First-principles data

compound, space group, system, method, result
CoSF, P2/m, "(001)-oriented surface, outermost layer F, subsurface Co, from the bulk band edges", r²SCAN, ionization energy 6.3 eV
LaSiP3, P21/c, "(102) surface, ending in 0.5 P (out of SiP) over La, P, SiP0.5 (out of SiP) and P", r²SCAN, outer atoms move out from slab middle (P) -0.44 Å
CaHfS3, Pnma, "Hf on Ca's site, in the growth that favours it most", r2SCAN with HSE06 band edges, formation energy with Fermi level at valence band top (charge +2) -3.03 eV; formation energy with Fermi level at valence band top (charge +1) -0.82 eV; formation energy with Fermi level at valence band top (charge 0) 1.48 eV; formation energy with Fermi level at valence band top (charge -1) 4.11 eV; formation energy with Fermi level at valence band top (charge -2) 6.89 eV
Ca2CrN3, P-1, "(110)-oriented surface, outermost layer Ca, subsurface N", r²SCAN, surface energy 1.0 J/m2